1. hexagonal NbTiIr6 [P-6m2, hexagonal]: PBEsol N(E) within ~0.2 eV of EF 0.552 states/eV per atom
2. monoclinic In3GaTe3Se [Cm, monoclinic]: LDA N(E) within ~0.2 eV of EF 0.418 states/eV per atom
3. rhombohedral Ge3Si6C [R3m, rhombohedral]: LDA N(E) within ~0.2 eV of EF 0.072 states/eV per atom
4. HBr [Fm-3m], at 1.5 GPa: rev-vdW-DF2 N(E) within ~0.2 eV of EF 0.433 states/eV per atom, mean carrier speed at the Fermi energy 3.952 10⁵ m/s
5. orthorhombic Li7Cu [Cmmm, orthorhombic]: HISS (remark: doubtful) N(E) within ~0.2 eV of EF 0.363 states/eV per atom
6. TiSiGe [Amm2], +1.5% biaxial strain in the (010) plane: LDA N(E) within ~0.2 eV of EF 0.289 states/eV per atom
7. tetragonal MgLa2Zn3 [P4/mmm, tetragonal]: r2SCAN+SOC N(E) within ~0.2 eV of EF 0.767 states/eV per atom
8. orthorhombic Ti4Pd2Si3Ge [Amm2, orthorhombic]: N12 N(E) within ~0.2 eV of EF 0.563 states/eV per atom
9. trigonal Ti2Mn4Al3 [P-3m1, trigonal]: SCAN N(E) within ~0.2 eV of EF 0.367 states/eV per atom, degree of spin polarisation around EF -98.81 %, maximum local spin moment 1.966 Bohr magnetons
10. trigonal ZnGeSb [P-3m1, trigonal]: rev-vdW-DF2 N(E) within ~0.2 eV of EF 0.211 states/eV per atom
11. monoclinic Rh6Pt [C2/m, monoclinic], under uniaxial strain of +1.6% in the [010] direction: PBEsol N(E) within ~0.2 eV of EF 1.390 states/eV per atom, energy difference ΔE with respect to the unstrained lattice 3.430 meV/atom, σ (uniaxial, tension positive) 5.044 GPa
12. tetragonal Sn2GeSiP4 [I-4, tetragonal]: LDA N(E) within ~0.2 eV of EF 0.167 states/eV per atom
13. orthorhombic Zr2Te [Cmcm, orthorhombic], +3% (010) biaxial strain: HSE06 N(E) within ~0.2 eV of EF 0.432 states/eV per atom, energy difference ΔE with respect to the unstrained lattice 22.35 meV/atom, mean in-plane normal stress in the tension-positive convention 5.175 GPa
14. V3Co [Pm-3n], -3% uniaxial strain along [001], other dimensions held: PBEsol N(E) within ~0.2 eV of EF 0.774 states/eV per atom, energy difference ΔE with respect to the unstrained lattice 16.30 meV/atom, σ (uniaxial, tension positive) -14.82 GPa
15. monoclinic Pt2Pd5 [C2/m, monoclinic], +2% (001) biaxial strain: PBEsol N(E) within ~0.2 eV of EF 1.952 states/eV per atom, energy difference ΔE with respect to the unstrained lattice 8.124 meV/atom, mean in-plane normal stress in the tension-positive convention 4.251 GPa
16. trigonal Hf2S3Te [P3m1, trigonal], same cell size and shape as Pt2S3Te: r2SCAN+D3(BJ) N(E) within ~0.2 eV of EF 0.154 states/eV per atom, G_Hill 50.86 GPa, VRH-averaged elastic modulus E 132.0 GPa, elastic constant C11 168.2 GPa, elastic constant C12 54.82 GPa, elastic constant C13 89.76 GPa
17. rhombohedral GaB4P5 [R3m, rhombohedral], -1.5% biaxial strain in (0001), no Poisson relaxation: r2SCAN N(E) within ~0.2 eV of EF 0.089 states/eV per atom, energy difference ΔE with respect to the unstrained lattice 6.742 meV/atom, mean in-plane normal stress in the tension-positive convention -5.206 GPa
18. hexagonal UCoGa [P-62m, hexagonal], +1.6% (0001) biaxial strain: TM N(E) within ~0.2 eV of EF 1.056 states/eV per atom, degree of spin polarisation around EF 32.78 %, maximum local spin moment 1.573 Bohr magnetons
19. rhombohedral Sc2InS [R3m, rhombohedral], under +3.38% shear between [0001] and [1-100]: PBEsol N(E) within ~0.2 eV of EF 0.546 states/eV per atom, mean carrier speed at the Fermi energy 3.594 10⁵ m/s, energy difference ΔE with respect to the unstrained lattice 4.020 meV/atom, τ 1.894 GPa
20. monoclinic Ag2SnSbSe4 [P2/m, monoclinic]: r2SCAN+D3(BJ) N(E) within ~0.2 eV of EF 0.210 states/eV per atom
21. monoclinic Pd2Cu2Sn [C2/m, monoclinic], +3% (001) biaxial strain: WC+SOC N(E) within ~0.2 eV of EF 0.405 states/eV per atom
22. tetragonal Ag4Mg5Al [P4/mmm, tetragonal]: PBEsol N(E) within ~0.2 eV of EF 0.296 states/eV per atom
23. orthorhombic PdAu5Ag4 [Cmmm, orthorhombic]: PBEsol N(E) within ~0.2 eV of EF 0.266 states/eV per atom, G_Hill 34.62 GPa, VRH-averaged elastic modulus E 96.66 GPa, VRH Poisson's ratio 0.396, isotropic aggregate VP 3.626 km s⁻¹, S-wave velocity of the polycrystalline material 1.505 km s⁻¹
24. VNi5 [Cmmm], +3% uniaxial strain along [001]: PBEsol N(E) within ~0.2 eV of EF 1.057 states/eV per atom, energy difference ΔE with respect to the unstrained lattice 5.496 meV/atom, σ (uniaxial, tension positive) 5.660 GPa